First-principles data

1. CH3OH* → CH3O* + H* on Cp-precovered Mo(321) (2.4 Cp/nm²), 1.67 nm² cell: rev-vdW-DF2 (remark: the layer has a lower arrangement that the search missed) O-H distance in the transition state (breaking bond) 1.29 Å, magnitude of the transition state's imaginary frequency (rigid slab) 1349 cm-1, net Bader charge on the adsorbate in the transition state -0.45 e, zero-point correction to the forward barrier -0.19 eV